Computed values

* Ti_2/TiO2(110) (rutile, clean surface), most stable isomer lying flat on the surface: r2SCAN+rVV10 (remark: depends on the slab's thickness) shortest Ti-Ti distance in the cluster 3.54 Å, d_min(O_surf) 1.89 Å, net Bader charge of the cluster 2.78 e, Hirshfeld net spin population N↑ − N↓ of the cluster 2.0 Bohr magnetons, adhesion energy of the cluster to the support, without cluster relaxation energy (positive = attractive) 9.23 eV